Simulation summary

the cubic ZnS (110)/TiNiSn (110) heterointerface was studied in r²SCAN+rVV10 with HSE06 band edges, where its Ev(ZnS) - Ev(TiNiSn) equals -1.68 eV and its Ec(ZnS) - Ec(TiNiSn) equals 1.12 eV.

Within r²SCAN+rVV10, a MgF₂ (110)/RbCaF₃ (100) stack is found to have a W_sep of 1.04 J/m2, a smallest cross-interface atomic separation of 1.97 Å and an interfacial dipole energy of 2.45 eV.

In0.375Ga0.625As0.875Sb0.125/Al0.6875Ga0.3125As0.5625Sb0.4375 on In0.9375Ga0.0625P(001) was studied in HSE06 + spin-orbit coupling, where its Ec(Al₀.₆₈₇₅Ga₀.₃₁₂₅As₀.₅₆₂₅Sb₀.₄₃₇₅) - Ec(In₀.₃₇₅Ga₀.₆₂₅As₀.₈₇₅Sb₀.₁₂₅) equals 0.890 eV, its Ev(In₀.₃₇₅Ga₀.₆₂₅As₀.₈₇₅Sb₀.₁₂₅) - Ev(Al₀.₆₈₇₅Ga₀.₃₁₂₅As₀.₅₆₂₅Sb₀.₄₃₇₅) equals 0.118 eV, its calculated bandgap of In₀.₃₇₅Ga₀.₆₂₅As₀.₈₇₅Sb₀.₁₂₅ equals 0.533 eV and its calculated bandgap of Al₀.₆₈₇₅Ga₀.₃₁₂₅As₀.₅₆₂₅Sb₀.₄₃₇₅ equals 1.54 eV.

Within r2SCAN, orthorhombic SrZnO₂ (space group Pnma, orthorhombic) is found to have a density of 5.59 g cm⁻³, a decomposition energy ΔEd (compound minus competing phases) of -13 meV per atom and an E_coh per atom of 4.56 eV atom⁻¹.